{"compound": "TaRhP", "space_group": "Pnma", "method": "HISS", "density of states N(E) averaged over approximately E_F ± 0.4 eV [states/eV per atom]": 0.399}